## Ru(0001) (clean) vs. a-Al2O3 (7.2 OH nm⁻²), initial uptake of trimethylaluminium after the inhibitor acetic acid (100 Pa; a full layer wherever it stays), P_prec = 10 Pa
transition-state theory on r2SCAN+rVV10 (no better than guessing on published processes) results
remark: this method missed its lab check on sticking probabilities; first steps on ideal surfaces, not a film's selectivity; one patch of a glass that a learned potential made; the slab has a lower form; this approach missed its lab check on selectivity; uptake on Al2O3 is rough; uptake on Ru(0001) may be too low
log10 of the uptake rate on Ru(0001) over that on Al2O3 (250 °C): -6.7
log10 of the uptake rate on Ru(0001) over that on Al2O3 (350 °C): -6.5